Simulation summary

crystal; symmetry; theory; remark; ΔH_mix relative to GaN (F-43m) and BN (F-43m) [meV atom⁻¹]
tetragonal GaBN2; P-4m2; PBEsol+D3; doubtful: the cell and its end members may not have kept one structure; 352.9